Crystal & Case & Method & Remark & ¹⁷O quadrupolar coupling constant C_Q [MHz] \\
\hline
low-density amorphous structure of InGaZnO$_{4}$ at 4.75 grams per cubic centimetre & O atom (bonded to 1 Ga and 3 Zn; 3.24 Å from the defect) at interstitial H (charge -1; as a hydroxyl; nearest metals Ga at 2.4 Å, Ga at 2.5 Å, Zn at 2.5 Å, Zn at 3.2 Å and In at 3.4 Å) & HSE06 on r2SCAN geometries & such values missed their lab check; a learned potential made the glass; metals trap two of the electrons, and in HSE06 such forms are almost never as stable as charge +1; includes a lasting rearrangement of the glass & -2.06 \\